Calculated properties

r2SCAN gives an In atom (bonded to 6 O at 2.11 to 2.30 Å) in amorphous InGaZnO4 (cooled at 3 K/ps) (defect-free, quenched sample 7) (remark: such values missed their lab check, which had only other elements; a learned potential made the glass; the sign means little, as η is near 1) a quadrupole coupling C_Q of ¹¹⁵In of -193 MHz and a field-gradient asymmetry η of 0.98.